[hybrid DFT (HSE06)] ZrV2WN2 [Pmma]: calculated bandgap energy = 0.00 eV
[HSE03] silver metaborate [C2/c], (001) facet, t_film = 11.4 Å: calculated bandgap energy = 3.18 eV